First-principles data

As2BaSi2 (P42mc, tetragonal) by r2SCAN -> Fröhlich effective mass for holes 0.25 m0, Fröhlich effective mass for electrons 0.68 m0
Zn2(PO4)(OH) (P-1) by r2SCAN -> Fröhlich effective mass for holes 3.9 m0, Fröhlich effective mass for electrons 0.43 m0
CeHf3O8 (P-1, triclinic) by r2SCAN -> Fröhlich effective mass for holes 3.5 m0
Mg6O8Ti (Fm-3m, cubic) by r2SCAN -> Fröhlich effective mass for holes 5.6 m0, Fröhlich effective mass for electrons 4.5 m0
N2SrZr (R-3m, rhombohedral) by r2SCAN -> Fröhlich effective mass for holes 0.55 m0, Fröhlich effective mass for electrons 0.33 m0
CuAu-ordered In0.5Ga0.5P by r2SCAN -> Fröhlich effective mass for holes 0.37 m0, Fröhlich effective mass for electrons 0.11 m0
aluminum tetraoxycarbide (Al4CO4) (Cmc21, orthorhombic) by r2SCAN -> Fröhlich effective mass for holes 8.6 m0, Fröhlich effective mass for electrons 0.40 m0
ordered ZnTe0.25Se0.75 (P-43m, cubic) by r2SCAN -> Fröhlich effective mass for holes 0.59 m0, Fröhlich effective mass for electrons 0.13 m0
4H-SiC (P63mc) by r2SCAN -> Fröhlich effective mass for holes 1.3 m0, Fröhlich effective mass for electrons 0.37 m0
wurtzite-derived MoN4Zn3 by r2SCAN -> Fröhlich effective mass for holes 1.6 m0, Fröhlich effective mass for electrons 1.7 m0
arsenopyrite-type AsFeTe by r2SCAN -> Fröhlich effective mass for holes 1.2 m0, Fröhlich effective mass for electrons 2.3 m0
Ag2CdGeS4 (Pna21) by r2SCAN -> Fröhlich effective mass for holes 1.2 m0, Fröhlich effective mass for electrons 0.17 m0
inverse spinel zinc orthostannate (P4122, tetragonal) by r2SCAN -> Fröhlich effective mass for holes 3.5 m0, Fröhlich effective mass for electrons 0.24 m0
ottemannite tin sesquisulfide by r2SCAN -> Fröhlich effective mass for holes 0.84 m0, Fröhlich effective mass for electrons 0.96 m0
kesterite Ag2Se4SiZn by r2SCAN -> Fröhlich effective mass for holes 0.77 m0, Fröhlich effective mass for electrons 0.14 m0
F4PdSr (I4/mcm, tetragonal) by r2SCAN (remark: By 300 K the gap moves by over half of itself, which is too much for a theory of second order) -> Fröhlich effective mass for holes 6.1 m0, Fröhlich effective mass for electrons 2.2 m0
alpha-triphosphorus pentanitride (C2/c, monoclinic) by r2SCAN -> Fröhlich effective mass for holes 1.1 m0, Fröhlich effective mass for electrons 1.3 m0
RhAsS (Pca21) by r2SCAN -> Fröhlich effective mass for holes 0.52 m0, Fröhlich effective mass for electrons 0.56 m0
HgCd3Se4 (P-43m) by r2SCAN -> Fröhlich effective mass for holes 0.60 m0, Fröhlich effective mass for electrons 0.059 m0
Ag2BeGeS4 (I-4) by r2SCAN -> Fröhlich effective mass for holes 1.0 m0, Fröhlich effective mass for electrons 0.24 m0
La2MgTiO6 (P21/c) by r2SCAN -> Fröhlich effective mass for holes 2.2 m0, Fröhlich effective mass for electrons 2.6 m0
ordered Mg0.2Cd0.8O (I-4, tetragonal) by r2SCAN -> Fröhlich effective mass for holes 2.2 m0, Fröhlich effective mass for electrons 0.16 m0
ordered Cd0.125Zn0.875Se (F-43m, cubic) by r2SCAN -> Fröhlich effective mass for holes 0.70 m0, Fröhlich effective mass for electrons 0.12 m0
dehydroxylated pyrophyllite (Al2O11Si4) (P-1, triclinic) by r2SCAN -> Fröhlich effective mass for holes 7.1 m0, Fröhlich effective mass for electrons 0.51 m0